## orthorhombic rubidium lutetium manganese sulfide (RbLuMnS3) [Cmcm, no. 63]
r²SCAN+rVV10 results
conduction-band density-of-states effective mass: 4.5 m_e
NC (300 K): 2.4e+20 cm⁻³
splitting between the lowest CB and the next like-spin CB: 0.04 eV
effective hole mass: 3.9 m_e
hole DOS mass mdh: 7.2 m_e
VB effective density of states at 300 K: 4.8e+20 cm⁻³

## cubic rubidium uranium neptunium oxide (Rb4U3NpO12) [Im-3m, no. 229]
r²SCAN+U results
energy above hull (E_hull): 18 meV/atom
crystallographic density Dx: 7.59 g/cm^3

## gamma-sodium aluminate
r²SCAN results
Al quadrupolar coupling magnitude: 1.60 MHz
highest nuclear quadrupole resonance frequency of aluminum: 0.439 MHz
oxygen electric field gradient (Vzz): 2.90 ×10²¹ V/m²
electric field gradient asymmetry η at the oxygen nucleus: 0.22
O quadrupolar coupling magnitude: 1.79 MHz
highest nuclear quadrupole resonance frequency of oxygen: 0.533 MHz

## orthorhombic hafnium iron silicide (Hf2Fe3Si4) [Cmce, no. 64]
r²SCAN results
average QTAIM atomic volume of Hf: 12.9 Å³
average QTAIM atomic volume of Fe: 12.6 Å³
average QTAIM atomic volume of Si: 14.3 Å³

## Cu3Te2 [P-421m]
HSE06 results
calculated electronic band gap: 0.00 eV

## Na4WO5 [P-1]
r²SCAN results
formation energy: -2.17 eV/atom

## Mg3RhSn2 [Immm]
r²SCAN results
CIELAB lightness L*: 77
CIELAB a*: 1
CIE b*: 7
colour coordinate C* (CIELAB): 7

## BaGaWO5 [C2/c]
r²SCAN+U results
shortest Ga–O bond length: 1.84 Å
shortest W–O bond length: 1.94 Å
shortest Ba–O bond length: 2.66 Å

## orthorhombic yttrium indium germanide (Y3InGe) [Fmm2, no. 42]
r²SCAN results
Y-4d N(EF) per eV per Y atom: 0.83
In-5s N(EF) per eV per In atom: 0.017
In-5p N(EF) per eV per In atom: 0.19
Ge-4s N(EF) per eV per Ge atom: 0.009
Ge-4p N(EF) per eV per Ge atom: 0.095

## tetragonal Nb-Ir-Ga compound Nb5Ir4Ga [P4/mmm, no. 123]
r²SCAN results
unscreened free-electron (Drude) plasma energy: 5.99 eV
smallest principal Drude plasma energy ħω_p: 4.92 eV
energy of the lowest-lying plasmon: 13.72 eV
solar absorptivity of the opaque material: 39 %
light transmittance τv of a 10 nm layer: 13 %
width of the hyperbolic region: 0.00 eV

## tetragonal chromium iridium phosphide (CrIr5P) [P4/mmm, no. 123]
r²SCAN results
magnetization: 0.15 T
spin polarization at the Fermi level: 31 %

## monoclinic LiBa2B5O10 [P21/m, no. 11]
r²SCAN results
pressure derivative of the band gap: 29.3 meV/GPa
calculated band-gap deformation potential dE_g/d ln V: -2.20 eV
calculated rate of change of the minimum vertical gap with the natural logarithm of volume: -2.25 eV
incompressibility K: 75.1 GPa

## tetragonal Cr-Pd-In compound CrPd15In4 [P4/mmm, no. 123]
r²SCAN results
shortest Cr–Pd bond length: 2.74 Å
minimum Pd–Pd interatomic distance: 2.74 Å
shortest Pd–In bond length: 2.81 Å

## cubic K2MnCl6 (potassium hexachloromanganate(IV)) [Fm-3m, no. 225]
r²SCAN+U results
me*: 1.30 m_e

## monoclinic Ag-Zn-Ga compound Ag2ZnGa6 [C2/m, no. 12]
r²SCAN results
unscreened free-electron (Drude) plasma energy: 6.29 eV
smallest principal Drude plasma energy ħω_p: 5.21 eV
energy of the lowest-lying plasmon: 12.68 eV
−ε′/ε″ (633 nm): 0.85
solar absorptivity of the opaque material: 20 %
light transmittance τv of a 10 nm layer: 11 %

## monoclinic ordered Rb1.5Li0.5CeO3 [C2/m, no. 12]
r²SCAN results
E(VB) − E(VB−1): 0.00 eV

## triclinic SrZn(OH)4·H2O [P-1, no. 2]
r²SCAN results
me*: 0.47 m_e

## monoclinic Na9GdSi4S12 [C2, no. 5]
r²SCAN results
energy above hull (E_hull): 0.0 meV/atom
cohesive energy per atom: 3.95 eV/atom
crystallographic density Dx: 2.56 g/cm^3

## monoclinic scandium chromium zinc carbide (Sc2Cr4Zn3C3) [C2/c, no. 15]
r²SCAN results
atomic volume: 12.5 Å³/atom

## trigonal cesium gadolinium tungsten oxide (CsGdW2O8) [P-3m1, no. 164]
r²SCAN results
average QTAIM atomic volume of Cs: 36.9 Å³
average QTAIM atomic volume of Gd: 15.0 Å³
average QTAIM atomic volume of W: 12.3 Å³
average QTAIM atomic volume of O: 20.2 Å³

## cubic Li-Zr-Pt-Al compound LiZrPtAl [F-43m, no. 216]
r²SCAN results
energy above hull (E_hull): 0.0 meV/atom
cohesive energy per atom: 5.10 eV/atom
crystallographic density Dx: 8.38 g/cm^3
E_form (SOC): -0.965 eV/atom

## triclinic potassium manganese titanium sulfide (KMnTiS3) [P-1, no. 2]
r²SCAN results
formation energy: -1.43 eV/atom

## rhombohedral Sr2AgO2F [R-3m, no. 166]
r²SCAN results
elastic stiffness C11: 90.6 GPa
elastic stiffness C12: 59.3 GPa
elastic stiffness C13: 44.6 GPa
elastic stiffness C33: 71.6 GPa
elastic stiffness C44: 14.0 GPa
elastic stiffness C14: -0.9 GPa

## monoclinic rubidium potassium iron oxide (Rb4K2Fe2O5) [C2/m, no. 12]
r²SCAN+U results
bulk elastic modulus: 36 GPa

## monoclinic lithium strontium rhenium nitride (LiSr2ReN4) [P21/m, no. 11]
r²SCAN results
average QTAIM atomic volume of Li: 3.3 Å³
average QTAIM atomic volume of Sr: 17.0 Å³
average QTAIM atomic volume of Re: 12.3 Å³
average QTAIM atomic volume of N: 17.4 Å³

## monoclinic radium technetium oxide (Ra3TcO6) [C2/m, no. 12]
r²SCAN shifted to the HSE06 gap results
refractive index n at 36° from [100] (λ = 589 nm): 2.09
real part of the refractive index at 589 nm with the electric field 46° off the b axis: 2.28
refractive index at 43° from [001] at a wavelength of 589 nm: 2.39

## monoclinic sodium thallium uranium sulfide (NaTlUS3) [P21/m, no. 11]
r²SCAN+rVV10 results
Tl 6s PDOS per atom integrated over occupied states: 1.9
DOS-weighted average of E − EF over occupied Tl 6s states: -4.91 eV
Tl 6p PDOS per atom integrated over occupied states: 1.0
U 6d PDOS per atom integrated over occupied states: 2.4
U 5f PDOS per atom integrated over occupied states: 2.9
DOS-weighted average of E − EF over occupied U 5f states: -1.23 eV

## Rb2NaCrO4 [P21]
r²SCAN+U results
site-averaged Cr spin moment (incl. induced contributions): 1 μ_B

## monoclinic Ba-Rh-Ir-Ga compound Ba2RhIrGa6 [C2/m, no. 12]
r²SCAN results
reflectivity at 450 nm: 54 %
reflectivity at 550 nm: 54 %
reflectivity at 633 nm: 53 %
reflectivity at 650 nm: 52 %

## tetragonal yttrium titanium niobium germanide (Y2TiNbGe2) [P-4m2, no. 115]
r²SCAN results
Ge quadrupolar coupling magnitude: 4.54 MHz
highest nuclear quadrupole resonance frequency of germanium: 0.750 MHz

## tetragonal bismuth magnesium oxide (Bi2MgO4) [P42/mbc, no. 135]
r²SCAN results
shortest Bi–O bond length: 2.05 Å
shortest Mg–O bond length: 2.09 Å

## monoclinic SiBr3 (hexabromodisilane) [C2/m, no. 12]
r²SCAN+rVV10 results
shear modulus: 5.5 GPa
Young's modulus: 13.7 GPa
Poisson's ratio (μ): 0.24
crystallographic density Dx: 3.36 g/cm^3
incompressibility K: 8.8 GPa
universal anisotropy index A^U: 1.1